Simulation summary

Compound	Symmetry	Method	Result
SrLaAgS₃	Cmcm, no. 63	r²SCAN+rVV10	mean Bader basin volume V_Bader of Ag 19.5 Å^3; mean Bader basin volume V_Bader of Sr 19.5 Å^3; mean Bader basin volume V_Bader of La 20.4 Å^3; mean Bader basin volume V_Bader of S 29.3 Å^3
BaHf₄(PO₄)₆	R3̄, no. 148	r²SCAN	conduction-band effective mass 3.60 mₑ
Rb₃U₃Ge₂O₁₃	P6̄2c, no. 190	r²SCAN+U	Rb 4p orbital occupancy per atom 6.0; rubidium 4p band centre (filled states only, valence band top at zero) -10.01 eV; U 6d orbital occupancy per atom 1.6; uranium 6d band centre (filled states only, valence band top at zero) -3.75 eV; U 5f orbital occupancy per atom 2.5; uranium 5f band centre (filled states only, valence band top at zero) -1.52 eV
Hf₂TiC₂	Pmmn, no. 59	r²SCAN	Hf 5d orbital occupancy per atom 2.9; Ti 3d orbital occupancy per atom 2.7; occupied Ti 3d band centre relative to E_F -1.73 eV; C 2p orbital occupancy per atom 3.4; occupied C 2p band centre relative to E_F -3.39 eV
Li2AgInCl6	R3	r²SCAN	in-plane (ab) hole effective mass 8.2 mₑ; effective hole mass along the crystallographic c axis 4.2 mₑ
SrMnRhAs₂	I4̄m2, no. 119	r²SCAN	minimum Mn–As interatomic distance 2.49 Å; minimum Rh–As interatomic distance 2.49 Å; minimum Sr–As interatomic distance 3.30 Å
CaNiPaS4	P21/m	r²SCAN	absorption cross section per particle volume (C_abs/V) for a small sphere immersed in water, 400 to 700 nm 16 μm²/μm³; absorption cross section per particle volume (C_abs/V) for a small sphere immersed in water, 700 to 1350 nm 5.8 μm²/μm³
MgAl₂Si₆O₁₆	P1, no. 1	r²SCAN shifted to the HSE06 gap	refractive index for 589 nm light polarised at an angle of 34° to the a-axis 1.50; refractive index at 23° from [001] at a wavelength of 589 nm 1.51; index of refraction at 37° to the b-axis for a wavelength of 589 nm 1.51
LaNi₆Sn₆	Immm, no. 71	r²SCAN	volume per atom 17.1 Å³ per atom
HgAs2	C2/m	r²SCAN+rVV10	CIELAB lightness L* 71; CIELAB red-green coordinate a* -1; CIELAB b* 0.00; CIELAB chroma C* 1
Sc₉MgHf₂	P4/mmm, no. 123	r²SCAN	relative change in magnetic moment per unit volumetric strain, (dM/M)/(dV/V) 2.43; bulk modulus B 58.9 GPa
Ti3NbZn2	P4/mmm	r²SCAN	B_0 111 GPa
Rb2SnGe3O9	P63/m	r²SCAN	ΔE_f -1.93 eV/atom
VFe₂Pt	P4/mmm, no. 123	r²SCAN	DOS at E_F 0.61 per eV per atom
Sr2Ag6Al3	R-3c	r²SCAN	principal EFG component V_zz at the Al site -0.97 ×10²¹ V/m²; Al-site field-gradient asymmetry parameter 0.22; Al quadrupolar coupling constant C_Q (absolute value) 3.45 MHz; frequency of the uppermost Al NQR line 1.02 MHz
Ba2EuTaO6	R-3	r²SCAN shifted to the HSE06 gap	long-wavelength refractive index 1.94; ε_∞ 3.76; n(589 nm) 1.97; Δn (long-wavelength limit) 0.005; birefringence at a wavelength of 589 nm 0.004; reciprocal dispersive power 36
Sr₂NiIr₂	Immm, no. 71	r²SCAN	computed E_gap with SO coupling 0.00 eV
Hf₂Pt₂Au	P4/mbm, no. 127	r²SCAN	volume per atom 18.5 Å³ per atom
Ca₃Ge₂N₂	P2₁/m, no. 11	r²SCAN	imaginary dielectric function ε_2 (interband only) at 0.5 eV 2.7; imaginary dielectric function ε_2 (interband only) at 0.75 eV 2.5; imaginary dielectric function ε_2 (interband only) at 1 eV 0.31; imaginary dielectric function ε_2 (interband only) at 1.25 eV 1.0; imaginary dielectric function ε_2 (interband only) at 1.5 eV 1.8; imaginary dielectric function ε_2 (interband only) at 2 eV 2.6
TaFeRhPt	Pmmm, no. 47	r²SCAN	shear modulus 132 GPa; Young's modulus 336 GPa; Poisson ratio (ν) 0.27; D_calc 15.4 g/cm^3; bulk modulus B 246 GPa; universal anisotropy factor A_U 0.59
La₂₁Mn₈Sn₇C₁₂	Fm3̄m, no. 225	r²SCAN	total magnetic moment per atom 0.00 Bohr magnetons per atom
Nb₆PtAu	Pm3̄, no. 200	r²SCAN	imaginary dielectric function ε_2 (interband only) at 0.5 eV 121; imaginary dielectric function ε_2 (interband only) at 0.75 eV 83; imaginary dielectric function ε_2 (interband only) at 1 eV 67; imaginary dielectric function ε_2 (interband only) at 1.25 eV 49; imaginary dielectric function ε_2 (interband only) at 1.5 eV 45; imaginary dielectric function ε_2 (interband only) at 2 eV 31
CsSnIBr₂ perovskite	P4/mmm, no. 123	r²SCAN+rVV10	mean net atomic charge of Cs from Bader analysis 0.88 e; mean net atomic charge of Sn from Bader analysis 1.11 e; mean net atomic charge of I from Bader analysis -0.61 e; mean net atomic charge of Br from Bader analysis -0.69 e
Mg₄Pd₂Sn₃	C2/m, no. 12	r²SCAN	computed E_gap with SO coupling 0.00 eV
CeHg₂In₃Cl₆	C2/m, no. 12	r²SCAN+U	minimum Ce–Cl interatomic distance 2.77 Å; minimum Hg–In interatomic distance 2.81 Å
Y₂MgRu₅Si₂	P4/mbm, no. 127	r²SCAN	bulk resistivity times mean free path along the axis where the product is largest 21.1 ×10⁻¹⁶ Ω m²
La₂Pd₃Zn₄In	P4̄m2, no. 115	r²SCAN	CIELAB lightness L* 80; CIELAB red-green coordinate a* 1; CIELAB b* 6; CIELAB chroma C* 7
PdAuZnIn	F4̄3m, no. 216	r²SCAN	computed E_gap with SO coupling 0.00 eV
Sr₂CoPdO₆	P1̄, no. 2	r²SCAN+U	shear modulus 45.4 GPa; Young's modulus 121 GPa; Poisson ratio (ν) 0.33; D_calc 5.87 g/cm^3; bulk modulus B 117 GPa; universal anisotropy factor A_U 0.62
FePt₄	R3̄m, no. 166	r²SCAN	optical reflectivity R at 450 nm 64 %; optical reflectivity R at 550 nm 70 %; optical reflectivity R at 633 nm 74 %; optical reflectivity R at 650 nm 74 %
La₂ScZrP₄	P2/m, no. 10	r²SCAN	occupied P 3p band centre relative to E_F -2.79 eV
Ca₂SnRuO₆	P2₁/c, no. 14	r²SCAN	average spin moment per Ru atom including induced moments 2 Bohr magnetons